DFT results

According to r2SCAN, Al2 La1 Lu1 O6 (I-42m, no. 121) (remark: doubtful: it includes the strain energy of another functional's geometry) has an E_f of -3.52 eV atom⁻¹.
At the PBE level, ordered AlAs0.5Sb0.5 (P3m1, no. 156) (remark: doubtful: it includes the strain energy of another functional's geometry) shows an E_f of -0.28 eV atom⁻¹.
According to PET-OMat-S (machine-learned potential), Al2 Au1 Co1 In2 (R-3m, no. 166) has an E_f of -0.23 eV atom⁻¹.
According to PBE, O5 Ta1 V1 (Pmn21, no. 31) (remark: doubtful: it includes the strain energy of another functional's geometry) has an E_f of -2.48 eV atom⁻¹.
According to PBE, Al2 N1 P1 (Pmc21, no. 26) has an E_f of -0.83 eV atom⁻¹.
According to PBEsol, Ba4 O12 Sn2 Ti1 Zr1 (I4/mmm, no. 139) has an E_f of -2.85 eV atom⁻¹.
At the optB88-vdW level, Cd3 Sc1 (P63/mmc, no. 194) (remark: doubtful: it includes the strain energy of another functional's geometry) shows an E_f of -0.27 eV atom⁻¹.
According to SevenNet-l3i5 (machine-learned potential), ordered Cd0.75Hg0.25Te (Cm, no. 8) has an E_f of -0.39 eV atom⁻¹.